Computed values

[r2SCAN meta-GGA] Ag1 Mg2 Tl1 (Cmcm): ΔHf = -0.04 eV atom⁻¹
[r2SCAN meta-GGA] Be2 Mn1 Ni3 (P4/mmm): ΔHf = -0.40 eV atom⁻¹
[r2SCAN+U+rVV10] As1 Br5 Mg2 Mn2 (P-3m1): ΔHf = -1.27 eV atom⁻¹
[HSEsol] Ag1 N2 P1 (I-42d): ΔHf = -0.21 eV atom⁻¹
[DFT (PBE)] Ba2 Cs1 I6 Tl1 (Pmn2_1): ΔHf = -1.53 eV atom⁻¹
[r2SCAN meta-GGA] Cu1 O1 (P6_422): ΔHf = -0.68 eV atom⁻¹; vs observed: Cu1 O1 (C2/c): formation enthalpy = -157 kJ/mol (298 K)
[r2SCAN+U] Li2Fe3O5 (C2/m): ΔHf = -1.82 eV atom⁻¹
[r2SCAN0] RbLi2F3 (I4/mmm): ΔHf = -3.12 eV atom⁻¹
[r2SCAN+rVV10] Cl4 Na1 Tl3 (Pm-3m): ΔHf = -1.36 eV atom⁻¹
[r2SCAN+rVV10] Cu2 O4 W1 (C2/c): ΔHf = -1.52 eV atom⁻¹
[DFT (PBEsol)] As2 Ca1 Rh2 (P3_221): ΔHf = -0.75 eV atom⁻¹
[r2SCAN meta-GGA] Eu1 In1 Pt1 (Pnma): ΔHf = -0.96 eV atom⁻¹
[r2SCAN+rVV10] PbF4 (I41/amd): ΔHf = -2.11 eV atom⁻¹; vs observed: PbF4 (I4/mmm): formation enthalpy = -222.3 kcal/mol (single crystal, 298 K)
[r2SCAN meta-GGA] Ba1 Mg1 S2 (P2_12_12_1): ΔHf = -1.97 eV atom⁻¹
[r2SCAN+rVV10] Al1 Li1 S4 Si1 (I-4): ΔHf = -1.16 eV atom⁻¹
[r2SCAN meta-GGA] Dy1 Rh4 Tl3 (Im-3m): ΔHf = -0.28 eV atom⁻¹
[r2SCAN+rVV10] F4 Ir1 O1 (C222_1): ΔHf = -1.42 eV atom⁻¹
[DFT (PBEsol)] La1 P1 Rh1 (P6_3/mmc): ΔHf = -1.26 eV atom⁻¹
[r2SCAN+rVV10] Cr1 O6 Os1 Pb2 (R-3): ΔHf = -1.55 eV atom⁻¹
[DFT (PBE)] Ga1 Mo4 Se8 (Imm2): ΔHf = -0.59 eV atom⁻¹
[DFT (PBE)] LiScGeO4 (Imma): ΔHf = -2.42 eV atom⁻¹
[r2SCAN meta-GGA] Ba4 Nb5 O11 (P4/mmm): ΔHf = -2.82 eV atom⁻¹
[r2SCAN+U] Ba1 Cl5 Mn1 (P4/mmm): ΔHf = -1.82 eV atom⁻¹
[r2SCAN meta-GGA] Ca2 O6 Ta1 Y1 (R3): ΔHf = -3.46 eV atom⁻¹
[DFT (PBE)] B2 Co3 Ta1 (P6/mmm): ΔHf = -0.43 eV atom⁻¹
[r2SCAN+rVV10] Eu1 H2 I1 O2 (P2_1/m): ΔHf = -1.84 eV atom⁻¹
[r2SCAN+rVV10] HP-Bi2O3: ΔHf = -1.32 eV atom⁻¹; vs observed: Bi2O3 (monoclinic, P21/c): formation enthalpy = -574 kJ/mol (298 K)
[r2SCAN meta-GGA] F7 Li2 Mg2 Na1 (I4/mmm): ΔHf = -3.44 eV atom⁻¹
[r2SCAN+rVV10] Ag1 Rb1 S1 (P-6m2): ΔHf = -0.77 eV atom⁻¹
[DFT (PBEsol)] P1 Ru1 Th1 (P6_3/mmc): ΔHf = -1.05 eV atom⁻¹
[r2SCAN meta-GGA] Cr3 Ir1 O8 (Cmmm): ΔHf = -1.89 eV atom⁻¹
[r2SCAN meta-GGA] VCr2P3 (P63/mmc): ΔHf = -0.69 eV atom⁻¹